Calculated properties

Ti3S5Se (P3m1, no. 156) by PBE+D3(BJ) → elastic constant C33 56.73 GPa, elastic constant C44 20.80 GPa, Poisson's ratio (Hill average) 0.197